Computed values

r2SCAN predicts that Pt5MgP (space group P4/mmm, #123) has a phonon-limited resistivity at 300 K along the best direction in r2SCAN of 14.67 μΩ cm.

r2SCAN gives KBa4Zn2Al3Sb (space group P-6m2) a phonon-limited resistivity at 300 K along the best direction in r2SCAN of 26.82 μΩ cm, a ratio of the highest to the lowest resistivity by direction in r2SCAN of 9.62, a phonon-limited resistivity at 77 K by Ziman's formula in r2SCAN of 7.44 μΩ cm, a rise of the phonon-limited resistivity with temperature at 300 K in r2SCAN of 0.354 % per K, a Drude lifetime of the electrons at 300 K in r2SCAN of 24.5 fs and a plasma energy in r2SCAN of 2.28 eV.

r2SCAN predicts that Ni2CuBe2Si (space group P-3m1) has a phonon-limited resistivity at 300 K along the best direction in r2SCAN of 7.73 μΩ cm, a ratio of the highest to the lowest resistivity by direction in r2SCAN of 1.43, a phonon-limited resistivity at 77 K by Ziman's formula in r2SCAN of 1.01 μΩ cm, a rise of the phonon-limited resistivity with temperature at 300 K of 0.40 % per K, a Drude lifetime of the electrons at 300 K in r2SCAN of 11.3 fs and a plasma energy in r2SCAN of 7.10 eV.

r2SCAN gives SnCuLi (space group P63/mmc, #194) a phonon-limited resistivity at 300 K along the best direction in r2SCAN of 13.25 μΩ cm, a ratio of the highest to the lowest resistivity by direction in r2SCAN of 1.25, a phonon-limited resistivity at 77 K by Ziman's formula in r2SCAN of 3.27 μΩ cm, a rise of the phonon-limited resistivity with temperature at 300 K in r2SCAN of 0.347 % per K, a Drude lifetime of the electrons at 300 K in r2SCAN of 7.5 fs and a plasma energy in r2SCAN of 6.54 eV.